DFT results

A surface Ru atom (bonded to O and 9 Ru, and to O of the adsorbate; 1.1 Å below the adsorbate-free surface's top heavy atom; one of 2 alike) beside intact adsorbed butanal on 0.25 ML O(hcp)/Ru(0001)-(2×2) (coverage = 0.99/nm2) was studied in r2SCAN+rVV10, where its r(Ru-O) equals 2.04 Å, its smallest bond length d(Ru–Ru) equals 2.52 Å, its length of the longest ruthenium–ruthenium bond equals 2.87 Å and its surface–adsorbate Ru–O bond length equals 2.13 Å.